First-principles data

Compound	Case	Method	Remark	Quadrupole interaction constant eQV_zz/h for zirconium-91 [MHz]	Spin density integrated over the atom's Voronoi cell [electrons]
baddeleyite (O₂Zr)	C(O), charge +1, spin 1/2, on the O site with 3 Zr at a mean 2.09 Å, about C1 symmetry, nucleus: Zr with 6 O at 2.08 to 2.26 Å and 1 C at 2.29 Å, 2.29 Å from the atom with the most spin	r2SCAN on HSE06 geometries	this charge is never the stable one	-53.2	0.010